polar orthorhombic (Pca21) ZrO2, (001) film at 0% biaxial strain by r²SCAN+rVV10 -> average effective coordination number of Zr 6.8, mean bond length around Zr 2.147 angstrom, average effective coordination number of O 3.4, mean bond length around O 2.145 angstrom